DFT results

Task: estimate the PET-OMat-S (machine-learned potential) result for In4GaAs4Sb in R3m (remark: without LO-TO splitting).
Answer: highest zone-center phonon 230 cm⁻¹

Q: What does PET-OMAD-S+D3(BJ) (machine-learned potential) give for triclinic Hf2ZrTiS4Se4 in P1, no. 1?
A: The volume is 20.6 Å³ per atom.

Task: estimate the GGA-PBEsol result for tetragonal RhPt3Zn4 intermetallic in P4/mmm, no. 123 (+4.5% shear strain between [100] and [001]).
Answer: lowest optical phonon at the zone centre (negative if imaginary) 67.70 cm⁻¹

Task: estimate the GGA-PBEsol result for tetragonal cesium lithium selenide CsLiSe in P4/nmm, no. 129 (remark: doubtful).
Answer: electron effective mass 0.61 electron masses

Q: What does GGA-PBEsol give for orthorhombic barium calcium zinc arsenide BaCaZnAs2 in Cmc21, no. 36?
A: The electron effective mass is 0.28 electron masses.

Task: estimate the r²SCAN result for Zn3Sn2SiP6 in C2.
Answer: lowest optical phonon at the zone centre (negative if imaginary) 83.60 cm⁻¹

Q: What does r²SCAN give for Ta3In in Pm-3n?
A: The lattice constant a is 5.304 Å, the density is 14.64 g/cm³ and the mean distance to the nearest neighbour is 2.730 Å.

Task: estimate the HISS result for tetragonal MgTeO4 in I-4, no. 82.
Answer: bulk modulus 10 GPa